Calculated properties

crystal  symmetry  case  method  remark  result
ZrHf3O8  Pmm2  substitutional N on the O site (site 3 of 6), 3.12% N-doped  PBE  -  computed widest gap in the density of states around EF 3.512 eV; computed energy separation between the highest filled and lowest empty states 0.084 eV
(010) HgP4 surface  P21/c  15.6 Å thick film  PBEsol  -  specific surface energy 0.65 J m⁻²
(110) Ti2Hf surface  C2/m  8.8 Å thick film  PBE  -  average nearest-neighbor distance ⟨dNN⟩ 2.765 Å; geometric slab thickness excluding atomic radii 7.425 Å; minimum atomic pair distance r_min 2.648 Å
open-framework Si (Si24)  Cmcm  (001) surface, 6.4 Å film, hydrogen-capped  r2SCAN  -  CBM depth below vacuum 3.71 eV
ZrHfS4  C2/m  ultrathin sheet, 1 monolayer  PBE0@PBE  -  computed minimum direct band gap 2.761 eV
MoSn2S6  C2/m  sheet, 1 layer  r2SCAN+rVV10  -  magnetization M 0.19 μ_B/atom
Mo2TiHfO8  P2  -  MACE-MPA-0 (machine-learned potential)  -  bulk modulus 148 GPa
Sr4Te3S  Pm-3m  -  r2SCAN0  doubtful: it includes the strain energy of another functional's geometry  enthalpy of mixing ΔH_mix from the Fm-3m end members SrTe and SrS 72.32 meV atom⁻¹
InGaAl2N4  I-4  (100) surface, 9.0 Å film  LDA  -  computed energy band gap 0.42 eV
Pt4S3Se3Te2  Pm  neutral Se vacancy (site 3 of 3), 24-atom supercell, elemental reference states  PBE+D3(BJ)  -  E_f 1.64 eV
TiZrSi2N4O2  P1  -  HSE03  -  computed energy band gap 3.85 eV
Bi2InSbTe6  Pm  -  PET-OMAD-S+D3(BJ) (machine-learned potential)  -  Hill shear modulus 18.67 GPa; Young's modulus E in the Hill approximation 49.38 GPa; isotropic Poisson ratio (VRH) 0.323